DFT results

1. InP (space group F-43m), recoiling P atom, bonded to 4 In, 144-atom cell at 0 K, kicked along [-0.08 -1 -0.75], 33° from pointing at a bonded neighbour, on a line that passes 0.7 Å from the P atom 4.1 Å ahead, one trajectory after a recoil of 15.7 eV: r2SCAN (remark: not checked against measurements) E<sub>stored</sub> (relaxed defect configuration) 3.79 eV
2. InGaAs2, recoiling As atom, CuAu-ordered zinc blende structure, bonded to 2 Ga and 2 In, 144-atom cell at 0 K, kicked along [1 -0.15 -0.7], 42° from pointing at a bonded neighbour, on a line that passes 1.1 Å from the As atom 4.2 Å ahead, one trajectory after a recoil of 15.7 eV: PBEsol on r²SCAN geometries (remark: not checked against measurements) E<sub>stored</sub> (relaxed defect configuration) 4.86 eV